1. beta-Ga2O3 [C2/m], strontium atom occupying a gallium lattice site, Ga site with 6 O ligands, mean bond length 2.00 Å, net spin moment 1 μB when the charge is +2 and 2 μB when it is +1: HISS (remark: the same atoms are lower as another defect; the spin is unsure; may be a broken-symmetry spin state; such values missed their lab check) PL band width W(0 K) for electron capture by the +2 state 0.61 eV
2. Si dangling bond with two C back-bonds and one N back-bond near the nitridated SiO2/4H-SiC(11-20) interface, 0.6 Å into the 4H-SiC from interface 1, total charge 0, reaction: Si• + H2O → Si-OH + H: HSE06 (remark: one path at one site in one model; the bonds that change differ from those named; the reactants have a lower arrangement; not checked against measurements) energy change from the isolated neutral dangling bond and gaseous H2O to the initial state 0.05 eV
3. wurtzite GaN, fluorine-manganese pair (F_N–Mn_Ga), charge +1, spin 5/2, about Cs symmetry, nucleus: Mn with 3 N at 2.02 to 2.03 Å and 1 F at 2.29 Å, part of the defect and with the most spin: DD-PBE0 on HSE06 geometries atomic spin population (Voronoi partitioning) 4.552 electrons
4. gas-phase dissociative ionization e⁻ + Co(EtCp)(OH) → Co(EtCp) + OH⁺ + 2 e⁻: r2SCAN-D4//ωB97X-D3(BJ) (remark: not checked against measurements) thermodynamic energy threshold E_thr at 0 K 17.28 eV
5. α-Al2O3 [R-3c], carbon-zinc pair (C_Al–Zn_Al), charge +2, spin 1, about C1 symmetry, nucleus: O with 2 Al at 1.86 to 1.90 Å and 1 Zn at 1.96 Å, with the most spin: r2SCAN on HSE06 geometries ¹⁷O CQ -10.6 MHz, atomic spin population (Voronoi partitioning) 0.669 electrons
6. CH3CH(CH3)NCHCH adsorbed on Al-terminated NiAl(100): r2SCAN+rVV10//rev-vdW-DF2 (remark: the same calculation in rev-vdW-DF2 missed its lab check) reaction energy to form it from the gases CH4, NH3 and H2 2.96 eV
7. the gas-phase abstraction Sn(CH3)4 + Br → Sn(CH2)(CH3)3 + HBr: ωB97M-V on a saddle from the learned potential OrbMol-v2 (remark: not checked against measurements; DFT didn't confirm this saddle) doublet transition-state energy without ZPE, relative to the free reactants 48.4 kJ/mol
8. a-Si:H with C_H = 10 at.% (simulation cell: H12Si108), reaction Si-Si + CH3OH → Si-OCH3 + H-Si of one molecule with one Si-Si bond, at one typical 2.29 Å bond, attacked Si bonded to 2 H and 2 Si, leaving Si bonded to 4 Si at 101°, 103° and 132° to the bond: r2SCAN on r2SCAN+rVV10 geometries (remark: the same calculation in r2SCAN+rVV10 missed its lab check on reaction energies; a learned potential made the glass; other bonds change too; some cells of the glass have a lower form; the attacked bond doesn't fully break) energy change on reaction, starting from the free gas and the gas-free glass (negative when favoured) 2.17 eV
9. InSb (F-43m) with Si replacing 1.56% of the In atoms (2.3×10²⁰ cm⁻³), periodic dopant array, charge state q = 0, cell fixed to the undoped r2SCAN+rVV10 lattice, no SOC: TASK on r2SCAN geometries (remark: not checked against measurements) Fermi level relative to the conduction band minimum in the rigid-band model of the undoped host with the same number of electrons 0.899 eV, density of states at the Fermi energy for a rigid-band model of the pristine host with equal electron density 1.9e+21 per eV per cm³
10. AlH3(N(CH3)3) adsorbed on Al-terminated θ-CuAl2(001) precovered with 2.2 Me-amd per nm², 1.83 nm² cell, Me-amd: N,N'-dimethylacetamidinate: r2SCAN+rVV10//rev-vdW-DF2 (remark: the same calculation in rev-vdW-DF2 missed its lab check on clean surfaces; the layer has a lower arrangement that the search missed; the clean surface's cell may differ in width) coverage-induced change in adsorption energy from the clean surface (positive if weaker) 0.72 eV
11. Ge(100)-(2×1), with one Cl on each dimer atom, recoil ejection of Cl from the surface, kick 25° from the outward normal at a random open azimuth to the Cl atom, which has 1 Cl-Ge bond to the surface and is outermost, 1.28 nm² cell at 0 K: RPBE on r2SCAN geometries (remark: the same calculation in r2SCAN missed its lab check on differences between elements' cohesive energies) energy required to fully detach neutral Cl without re-optimisation of any atomic positions 3.24 eV
12. H-terminated AlN(0001) apart from the reaction site, reaction AlCl3(g) + NH2* → NH(AlCl2)* + HCl(g) (exchange with a surface group; the two bonds swap partners) at a surface Al atom, H-covered to 0.75 monolayer, next to an H-covered Al, 1.00 nm² periodic surface cell: rev-vdW-DF2//r2SCAN+rVV10 (remark: not checked against measurements; the surface rearranged as it relaxed) net reaction energy including product desorption, from separated reactants to separated products -0.49 eV
13. thermal ALD of nickel on Ni(111) from nickelocene, then O2, doses: 10 Pa for 2 s then 100 Pa for 10 s, with 5 s purges: a mean-field microkinetic model on optB88-vdW//rev-vdW-DF2 (worse than guessing on published processes) (remark: this model missed its lab check; the growth of metal is probably false, as such processes give oxides; the model has no sink for the precursor's carbon, so any that stays limits growth; saturation is unsure, as dense layers rebuild the surface; self-limited growth, with solid C favoured) net growth per cycle of nickel at a deposition temperature of 100 °C 1.8 atoms/nm²
14. baddeleyite (ZrO2), calcium-chlorine pair (Ca_Zr–Cl_O), charge -2, spin 1/2, on the O site with 3 Zr at a mean 2.09 Å, about C1 symmetry, nucleus: Zr with 7 O at 2.06 to 2.29 Å, 5.56 Å from the atom with the most spin: PBEsol on HSE06 geometries (remark: not checked against measurements) CQ(⁹¹Zr) -25.1 MHz
15. Zn-site W near the a-Al2O3/a-InGaZn4O7 interface, a-InGaZn4O7 side of interface 1, d = 6.9 Å: r2SCAN (remark: one site in one model; shallow levels aren't counted) lowest-formation-energy charge state across the whole amorphous InGaZn4O7 band gap 4 e
16. reaction Al(CH3)2Cl* → Al(CH3)Cl* + CH3* on Al-terminated RuAl(100) precovered with 3.1 (Cp) per nm², periodic surface cell of 1.61 square nanometres: harmonic transition-state theory on RPBE//rev-vdW-DF2 (remark: the saddle has no imaginary mode on a rigid slab; may be too fast, as any rise to the separated fragments isn't counted) log10 of the forward rate constant in s⁻¹ at 200 °C -6.1, log10 of the forward rate constant in s⁻¹ at 300 °C -3.0, log10 of the forward rate constant in s⁻¹ at 400 °C -0.9